At the detailed balance with unit sticking on RPBE//rev-vdW-DF2 level, SiI3CH3 on (131)-oriented C54 TiSi2 with a mixed Si/Ti terminating layer (crystal axes chosen so that a < b < c) (remark: the same calculation in rev-vdW-DF2 missed its lab check on binding energies; an adsorbate has partly split; some starts fell apart, so it may be short-lived) shows a log10 k_des(200 °C) in s⁻¹ of 7.6, a log10 k_des(300 °C) in s⁻¹ of 9.1 and a log10 k_des(400 °C) in s⁻¹ of 10.2.
At the ωB97M-V//ωB97X-D3(BJ) level, Pt(CH3)2(cod) + Si2Cl6 → Pt(SiCl3)(CH3)(cod) + SiCl3CH3 in the gas phase (cod = 1,5-cyclooctadiene) (cod: 1,5-cyclooctadiene) (remark: not checked against measurements) shows a ΔHr(T = 298 K) of -162.6 kJ/mol, a Gibbs free energy change for the reaction at 100 °C and 1 bar of -165.0 kJ/mol, a Gibbs free energy change for the reaction at 200 °C and 1 bar of -166.1 kJ/mol, a Gibbs free energy change for the reaction at 300 °C and 1 bar of -167.2 kJ/mol and a Gibbs free energy change for the reaction at 400 °C and 1 bar of -168.5 kJ/mol.
At the HSE06 on r2SCAN geometries level, a Ga atom (bonded to 5 O at 1.85 to 1.99 Å) in amorphous gallium-zinc oxide (1:1 Ga:Zn) (sample 3, generated by quenching, no defect introduced) (remark: such values missed their lab check; a learned potential made the glass) shows a ⁷¹Ga quadrupole coupling constant (C_Q) of -8.5 MHz.
According to HSE06 hybrid DFT, the Be_{Ga}-Sn_{Ga} complex in β-gallia (C2/m) (minimum-energy configuration at every charge state) (remark: the supercell may bias an open shell's anisotropy; not checked against measurements) has a CTL (+1/0) referenced to the valence band edge, cell volume changed hydrostatically by -1.5% of 0.813 eV, a CTL (+1/0) referenced to the valence band edge, cell volume changed hydrostatically by +1.5% of 0.839 eV, a (+1/0) charge transition level above the VBM at -2% biaxial strain in the (001) plane of 0.875 eV, a (+1/0) charge transition level above the VBM at +2% biaxial strain in the (001) plane of 0.702 eV, a thermodynamic transition level ε(+1/0) relative to the valence band maximum, uniaxial stress along [100] giving -1% strain of 0.854 eV and a thermodynamic transition level ε(+1/0) relative to the valence band maximum, uniaxial stress along [100] giving +1% strain of 0.805 eV.
At the rev-vdW-DF2 level, atomic O on the stepped Ru(10-15) surface (the most weakly bound atom of an adsorbed layer of 4.9 O atoms/nm² (5 per cell), with the others left on the surface, most stable site) shows a Δr_max of the host atoms (due to all O in the cell) of 0.14 Å and a host-lattice strain energy per cell due to all O atoms of 0.68 eV.
According to DFT (PBEsol), the band of the twist of NH2 bonded to two Hf (mixed with the wag of NH2 bonded to two Hf; 3 modes per cell) at the reacting site before the step N-H* + HfCl4 → N-HfCl3* + HCl on aminated monoclinic HfO2(001) with 3.8 bridging NH2 and 3.8 bridging OH per square nanometre (1.1 nm² per periodic cell) (remark: not checked against measurements; rough, from few k-points) has an in-plane IR intensity per cell (x + y) of 120 km/mol.
At the HSE06 hybrid DFT level, P_Si–H near the interface of HfO2/SiO2 on Si0.75Ge0.25(001) biaxially strained to Si (7.3 Å beneath interface 1 in Si0.75Ge0.25, upper (001) Si0.75Ge0.25–SiO2 interface) (remark: one site in one model; a metastable level; the passivant doesn't stay bonded at the defect; this method missed its lab check) shows an Et − Ev (+2/+1), Si0.75Ge0.25 of 0.28 eV.
According to RPBE on r2SCAN geometries, Re on Si's site in Ti3SiC2 (P63/mmc) (remark: not checked against measurements) has a heat of solution of rhenium (references: bulk Re and bulk Si) of 1.60 eV.
According to ωB97M-V//r2SCAN+rVV10, the reaction Sn* + 2 Zn(CH3)2(g) → [2 Zn in Sn's place]* + Sn(CH3)4(g) at a top Sn atom (originally bonded to 5 O) on bare rutile SnO2(110) (1.29 nm² cell) (remark: not checked against measurements; sensitive to the slab's thickness) has a calculated reaction energy of the conversion reaction of -1.97 eV.
At the r2SCAN meta-GGA level, an In atom (bonded to 7 O; 3.88 Å from the defect) at interstitial H (charge -1; as H on metal; nearest metals Ga at 1.6 Å, Ga at 2.9 Å, In at 2.9 Å, In at 3.0 Å and Ga at 3.2 Å) in amorphous In-Ga oxide (In:Ga = 3:1) (remark: not checked against measurements; a learned potential made the glass; usually not the lowest form at this charge; without the cell's charged background, about 0.2 eV higher per unit of positive charge; with the core hole its sign may differ) shows an In 1s binding energy shift in the initial-state approximation, relative to the In mean in the pristine film of -0.44 eV and an initial-state indium 1s core-electron binding energy minus that of the same atom without the defect of -0.12 eV.
At the ωB97M-V/SMD//B3LYP-D4 level, silicon nitride Si-N scission by OH⁻ with N(CH3)4⁺ (aqueous, cluster model Si(NH2)(OH)2-NHSiH3) (explicit solvation by 3 extra waters, 1 molar etchant in preassociated form, associative channel) (remark: this method missed its lab check) shows a product-complex free energy at 25 °C, referenced to the free reactants of -37.2 kJ/mol.
According to r2SCAN+rVV10//rev-vdW-DF2, the reaction SiH3CH3* → CH3* + SiH3* on Si-terminated CoSi2(111) precovered with 4.0 (Cp) per nm² (slab cell with a surface area of 1.49 nm²) (remark: the same calculation in rev-vdW-DF2 missed its lab check on clean surfaces' barriers; the layer has a lower arrangement that the search missed; the barrier may be too high, as the path starts above the reactants' lowest state; a structure isn't fully relaxed; the barrier may be too low, as DFT didn't follow the whole path) has an activation energy from the adsorbed reactant of 2.69 eV and an apparent activation barrier, referenced to the gas-phase reactant of 2.34 eV.
According to B3LYP-D4/C-PCM, transition state 2 for oxidative attack of aqueous H2O2 on the Si-Si bond of the Si model cluster SiF3-SiH2OH (3 further explicit waters, etchant at 1 mol/L, multistep oxidation; at this point: H transfer) has a distance between the central Si and the leaving Si of 2.343 Å and a magnitude of the unstable-mode frequency of 416 cm^-1.
At the PBE0-D3(BJ)/SMD//B3LYP-D4 level, the Ge(GeH3)(OH)2-GeH3 + H2SO5 reaction in water (Ge–Ge bond oxidation, Ge cluster model) (microsolvated by 3 additional waters, 1 M etchant with its components preassociated, oxidation via a stepwise route) (remark: this method missed its lab check; the change with temperature is unreliable; ωB97M-V's barriers for Ge and SiGe are far above those from measured etch rates) shows a per-bond log10 TST rate (rate in s⁻¹) for 1 M preassociated etchant at T = 80 °C of -1.0 and a per-bond log10 TST rate (rate in s⁻¹) for 1 M preassociated etchant at T = 130 °C of -0.4.
According to G0W0@ωB97X-D3(BJ)//ωB97X-D3(BJ), gaseous RuH(hfac)(CO)2 (name: dicarbonyl(hexafluoroacetylacetonato)hydridoruthenium) (remark: not checked against measurements) has an IE of occupied level 25, numbered from the top with degenerate levels merged of 21.2 eV, an IE of occupied level 26, numbered from the top with degenerate levels merged of 22.3 eV, an IE of occupied level 27, numbered from the top with degenerate levels merged of 24.0 eV, an IE of occupied level 28, numbered from the top with degenerate levels merged of 24.8 eV, an IE of occupied level 29, numbered from the top with degenerate levels merged of 25.8 eV and an IE of occupied level 30, numbered from the top with degenerate levels merged of 33.0 eV.
According to HSE06 on r2SCAN geometries, an O atom (bonded to 1 In and 2 Ga; 3.22 Å from the defect) at an O vacancy holding two H (charge +2; as one H on metal and a hydroxyl; the missing O was bonded to 1 In and 2 Ga; nearest metals Ga at 1.8 Å, Ga at 1.9 Å, In at 2.5 Å, Ga at 3.2 Å and Ga at 3.6 Å) in amorphous In-Ga oxide (In:Ga = 1:5) (remark: such values missed their lab check; a learned potential made the glass) has a ¹⁷O QCC (C_Q) of 5.17 MHz.